Calculated properties

crystal & space group & case & functional & remark & result \\
\hline
nickel monosilicide (NiSi) & Pnma, No. 62 & Si_Ni–Ni_i defect pair, lowest-energy configuration found & r2SCAN + dilute-defect thermodynamics with r2SCAN vibrations & not checked against measurements & log10 c$_{eq}$ (per lattice site) at 400 °C, stoichiometric composition -18.5; log10 c$_{eq}$ (per lattice site) at 400 °C, Ni-rich by 0.2 at.% -23.8; log10 c$_{eq}$ (per lattice site) at 400 °C, Si-rich by 0.2 at.% -12.2 \\
zirconium monosilicide (ZrSi) & Cmcm, No. 63 & Zr antisite on the Si site & r2SCAN + dilute-defect thermodynamics with r2SCAN vibrations & not checked against measurements & log10 c$_{eq}$ (per lattice site) at 400 °C, stoichiometric composition -36.9; log10 c$_{eq}$ (per lattice site) at 400 °C, Si-rich by 0.2 at.% -56.8; log10 c$_{eq}$ (per lattice site) at 400 °C, Zr-rich by 0.2 at.% -8.7 \\
TiSi & Pnma & interstitial Ti, Ti-Ti dumbbell on Ti's site, lowest such form found & PBEsol + dilute-defect thermodynamics with r2SCAN vibrations & not checked against measurements & log10 c$_{eq}$ (per lattice site) at 400 °C, stoichiometric composition -40.0; log10 c$_{eq}$ (per lattice site) at 400 °C, Si-rich by 0.2 at.% -50.0; log10 c$_{eq}$ (per lattice site) at 400 °C, Ti-rich by 0.2 at.% -29.7 \\
ditantalum silicide (Ta$_2$Si) & I4/mcm, No. 140 & Ta-site vacancy & RPBE + dilute-defect thermodynamics with r2SCAN vibrations & the same calculation in r2SCAN missed its lab check on diffusion in compounds & log10 c$_{eq}$ (per lattice site) at 400 °C, stoichiometric composition -18.1; log10 c$_{eq}$ (per lattice site) at 400 °C, Si-rich by 0.2 at.% -13.4; log10 c$_{eq}$ (per lattice site) at 400 °C, Ta-rich by 0.2 at.% -24.7 \\
Ru2Al3 & I4/mmm & Ru on Al's site, site of multiplicity 4 and symmetry 4mm & r2SCAN + dilute-defect thermodynamics with r2SCAN vibrations & not checked against measurements; uses lower magnetic states in which it wasn't relaxed & log10 c$_{eq}$ (per lattice site) at 400 °C, stoichiometric composition -15.6; log10 c$_{eq}$ (per lattice site) at 400 °C, Al-rich by 0.2 at.% -27.2; log10 c$_{eq}$ (per lattice site) at 400 °C, Ru-rich by 0.2 at.% -4.0 \\
Ni$_5$Al$_3$ & Cmmm, No. 65 & Al antisite on the Ni site, Wyckoff multiplicity 4, point symmetry 2mm, axes chosen so that b > a & r2SCAN + dilute-defect thermodynamics with r2SCAN vibrations & not checked against measurements & log10 c$_{eq}$ (per lattice site) at 400 °C, stoichiometric composition -12.1; log10 c$_{eq}$ (per lattice site) at 400 °C, Al-rich by 0.2 at.% -10.9; log10 c$_{eq}$ (per lattice site) at 400 °C, Ni-rich by 0.2 at.% -13.3 \\
calcium disilicide (CaSi$_2$) & R$\bar{3}$m, No. 166 & Si antisite on the Ca site & r2SCAN + dilute-defect thermodynamics with r2SCAN vibrations & not checked against measurements & log10 c$_{eq}$ (per lattice site) at 400 °C, stoichiometric composition -12.5; log10 c$_{eq}$ (per lattice site) at 400 °C, Ca-rich by 0.2 at.% -25.7; log10 c$_{eq}$ (per lattice site) at 400 °C, Si-rich by 0.2 at.% -5.8 \\
purple gold (AuAl$_2$) & Fm$\bar{3}$m, No. 225 & Au antisite on the Al site & r2SCAN + dilute-defect thermodynamics with r2SCAN vibrations & not checked against measurements & log10 c$_{eq}$ (per lattice site) at 400 °C, stoichiometric composition -10.1; log10 c$_{eq}$ (per lattice site) at 400 °C, Al-rich by 0.2 at.% -17.5; log10 c$_{eq}$ (per lattice site) at 400 °C, Au-rich by 0.2 at.% -2.7 \\
ruthenium monoaluminide (RuAl) & Pm$\bar{3}$m, No. 221 & interstitial Al, near-⟨110⟩ Al-Al split interstitial on the Al site & RPBE + dilute-defect thermodynamics with r2SCAN vibrations & not checked against measurements; uses lower magnetic states in which it wasn't relaxed & log10 c$_{eq}$ (per lattice site) at 400 °C, stoichiometric composition -35.9; log10 c$_{eq}$ (per lattice site) at 400 °C, Al-rich by 0.2 at.% -33.6; log10 c$_{eq}$ (per lattice site) at 400 °C, Ru-rich by 0.2 at.% -38.2 \\
Al3Zr & I4/mmm & Al vacancy, site of multiplicity 4 and symmetry 4mm, D023 structure & PBEsol + dilute-defect thermodynamics with r2SCAN vibrations & the same calculation in r2SCAN missed its lab check on diffusion in compounds & log10 c$_{eq}$ (per lattice site) at 400 °C, stoichiometric composition -12.4; log10 c$_{eq}$ (per lattice site) at 400 °C, Al-rich by 0.2 at.% -14.9; log10 c$_{eq}$ (per lattice site) at 400 °C, Zr-rich by 0.2 at.% -10.2 \\
dipalladium silicide (Pd$_2$Si) & P$\bar{6}$2m, No. 189 & Pd antisite on the Si site, site symmetry -62m, multiplicity 1 & r2SCAN + dilute-defect thermodynamics with r2SCAN vibrations & not checked against measurements; the vibrations may not be converged with the k-points; the crystal distorts easily, so it may depend on the cell; may be far off, as the crystal is nearly unstable & log10 c$_{eq}$ (per lattice site) at 400 °C, stoichiometric composition -26.2; log10 c$_{eq}$ (per lattice site) at 400 °C, Pd-rich by 0.2 at.% -17.5; log10 c$_{eq}$ (per lattice site) at 400 °C, Si-rich by 0.2 at.% -36.2 \\
W5Si3 & I4/mcm & interstitial W, in an open site, not as a dumbbell, lowest such form found & RPBE + dilute-defect thermodynamics with r2SCAN vibrations & not checked against measurements & log10 c$_{eq}$ (per lattice site) at 400 °C, stoichiometric composition -37.3; log10 c$_{eq}$ (per lattice site) at 400 °C, Si-rich by 0.2 at.% -38.6; log10 c$_{eq}$ (per lattice site) at 400 °C, W-rich by 0.2 at.% -36.8 \\
Re2Al & I4/mmm & interstitial Al, in an open site, not as a dumbbell, lowest such form found & r2SCAN + dilute-defect thermodynamics with r2SCAN vibrations & not checked against measurements & log10 c$_{eq}$ (per lattice site) at 400 °C, stoichiometric composition -53.5; log10 c$_{eq}$ (per lattice site) at 400 °C, Al-rich by 0.2 at.% -48.7; log10 c$_{eq}$ (per lattice site) at 400 °C, Re-rich by 0.2 at.% -58.3 \\
scandium monosilicide (ScSi) & Cmcm, No. 63 & Si antisite on the Sc site & PBEsol + dilute-defect thermodynamics with r2SCAN vibrations & not checked against measurements & log10 c$_{eq}$ (per lattice site) at 400 °C, stoichiometric composition -17.8; log10 c$_{eq}$ (per lattice site) at 400 °C, Sc-rich by 0.2 at.% -44.6; log10 c$_{eq}$ (per lattice site) at 400 °C, Si-rich by 0.2 at.% -2.7 \\
Ru$_2$Si & Pnma, No. 62 & Si-site vacancy & PBEsol + dilute-defect thermodynamics with r2SCAN vibrations & the same calculation in r2SCAN missed its lab check on diffusion in compounds & log10 c$_{eq}$ (per lattice site) at 400 °C, stoichiometric composition -20.3; log10 c$_{eq}$ (per lattice site) at 400 °C, Ru-rich by 0.2 at.% -17.2; log10 c$_{eq}$ (per lattice site) at 400 °C, Si-rich by 0.2 at.% -23.4 \\
Cu$_3$Al & Pmmn, No. 59 & Al antisite on the Cu site, m.. site, 4 equivalent positions per conventional cell, b axis longer than a & PBEsol + dilute-defect thermodynamics with r2SCAN vibrations & not checked against measurements & log10 c$_{eq}$ (per lattice site) at 400 °C, stoichiometric composition -3.3; log10 c$_{eq}$ (per lattice site) at 400 °C, Al-rich by 0.2 at.% -2.8; log10 c$_{eq}$ (per lattice site) at 400 °C, Cu-rich by 0.2 at.% -3.9 \\